Computed values

r2SCAN meta-GGA gives GaPtRhMn (I-4m2, #119) a density of states at the Fermi level with spin-orbit coupling of 0.16 per eV per atom. r2SCAN meta-GGA gives RuCrNbTa (F-43m, #216) a density of states at the Fermi level with spin-orbit coupling of 0.30 per eV per atom and a cohesive energy Ec including the spin-orbit interaction of 6.07 eV per atom. r2SCAN+rVV10 gives Rh4AgTe8 (F-43m, #216) a density of states at the Fermi level with spin-orbit coupling of 0.46 per eV per atom. r2SCAN meta-GGA gives AlPt2Zr2 (P4/mbm, #127) a density of states at the Fermi level with spin-orbit coupling of 0.55 per eV per atom and a cohesive energy Ec including the spin-orbit interaction of 6.05 eV per atom. r2SCAN+rVV10 predicts that ordered SnTe0.75Se0.25 (Cmmm, #65) has a density of states at the Fermi level with spin-orbit coupling of 0.016 per eV per atom. r2SCAN meta-GGA predicts that IrFeZr2 (P4/mmm, #123) has a density of states at the Fermi level with spin-orbit coupling of 0.64 per eV per atom and a cohesive energy Ec including the spin-orbit interaction of 6.06 eV per atom. r2SCAN meta-GGA predicts that SnAg5Ca6 (Immm, #71) has a density of states at the Fermi level with spin-orbit coupling of 0.54 per eV per atom. r2SCAN meta-GGA predicts that CaHfTiPt2 (I-4m2) has a density of states at the Fermi level with spin-orbit coupling of 0.45 per eV per atom and a cohesive energy Ec including the spin-orbit interaction of 5.51 eV per atom. r2SCAN meta-GGA predicts that Au8In3Sn (Cm) has a density of states at the Fermi level with spin-orbit coupling of 0.35 per eV per atom. r2SCAN meta-GGA predicts that ZnAuLaAs2 (P3m1, #156) has a density of states at the Fermi level with spin-orbit coupling of 0.03 per eV per atom. r2SCAN meta-GGA predicts that MgBiSrBaO6 (F-43m, #216) has a density of states at the Fermi level with spin-orbit coupling of 0.50 per eV per atom. r2SCAN meta-GGA gives TaBa2OS3 (Immm, #71) a density of states at the Fermi level with spin-orbit coupling of 0.19 per eV per atom. r2SCAN meta-GGA predicts that Nb2Te2S (P21/m, #11) has a density of states at the Fermi level with spin-orbit coupling of 0.37 per eV per atom. r2SCAN+rVV10 gives BaPtSb2 (Cmcm) a density of states at the Fermi level with spin-orbit coupling of 0.33 per eV per atom. r2SCAN meta-GGA gives ZnCu2Ir (I-4m2, #119) a density of states at the Fermi level with spin-orbit coupling of 0.48 per eV per atom and a cohesive energy Ec including the spin-orbit interaction of 3.96 eV per atom. r2SCAN meta-GGA predicts that SnTi3B (P63/mmc, #194) has a density of states at the Fermi level with spin-orbit coupling of 0.44 per eV per atom.